Simulation summary

When Sr2Au2Bi (space group P4/mbm) is calculated with r²SCAN+SOC, the DOS within ~0.4 eV of EF is 0.476 states/eV per atom.
We ran DFT-r2SCAN on ordered Si0.5Sn0.5 (space group Fmmm) and found that its DOS within ~0.4 eV of EF is 0.101 states/eV per atom.